First-principles data

LiSbAs₂ in I-42d, No. 122
functional: hybrid DFT (HSE06)
computed lowest direct bandgap: 1.359 eV
harmonic mean of the directional hole effective masses: 0.238 m_e